{"compound": "tetragonal Ta4GeB", "space_group": "No. 124", "method": "r2SCAN", "colour CIELAB (L*)": 78, "colour CIELAB (a*)": 0.00, "colour CIELAB (b*)": 3, "colour CIELAB (C*)": 3}
{"compound": "Ca2Ni4Ge3Sb", "space_group": "P-4m2", "method": "r2SCAN", "colour CIELAB (L*)": 76, "colour CIELAB (a*)": 0.00, "colour CIELAB (b*)": 15, "colour CIELAB (C*)": 15}
{"compound": "orthorhombic Y2Cu2Si3", "space_group": "No. 63", "method": "r2SCAN", "colour CIELAB (L*)": 76, "colour CIELAB (a*)": -1, "colour CIELAB (b*)": 0.00, "colour CIELAB (C*)": 1}
{"compound": "monoclinic Sr3Sn2N2", "space_group": "No. 11", "method": "r2SCAN+rVV10", "colour CIELAB (L*)": 63, "colour CIELAB (a*)": 3, "colour CIELAB (b*)": -1, "colour CIELAB (C*)": 3}